DFT results

[GGA-PBEsol] Ba₂ZnIn (space group I4/mmm): density of states within about 0.4 eV of the Fermi level = 0.726 states/eV per atom, shear modulus (Hill average) = 16.41 GPa, Young's modulus (Hill average) = 40.58 GPa, elastic constant C11 = 51.04 GPa, elastic constant C12 = 7.55 GPa, elastic constant C13 = 18.39 GPa
[GGA-PBEsol] BaMnAs₂O₈ (space group C2/m), (110) facet, thickness t = 8.9 Å (remark: not the ground state): largest spin moment on one atom = 2.127 μB